Computed values

* half-Heusler MgNiSb in F-43m: r2SCAN with spin–orbit coupling (remark: not checked against measurements) S<sub>F</sub>, summed over both spins 28.5 Å⁻², average Fermi velocity 7.26 ×10⁵ m/s, N(E<sub>F</sub>) 0.473 states/(eV atom)
* non-crystalline Al<sub>2</sub>O<sub>3</sub> on (001)-oriented In<sub>2</sub>O<sub>3</sub> in the bixbyite structure, O atom (bonded to 4 In at 2.11 to 2.26 Å; 2.4 Å into the bixbyite In2O3 from the interface) in a stack: PBEsol ΔSCF on HSE06 geometries (remark: atoms' shifts narrowly missed their lab check; one small model of the interface) core-level O 1s binding-energy shift (relative to the mean line inside the bixbyite In2O3) 0.04 eV, initial-state part of the O 1s shift (relative to the mean line inside the bixbyite In2O3) -0.04 eV, final-state (screening) part of the O 1s shift (relative to the mean line inside the bixbyite In2O3) 0.08 eV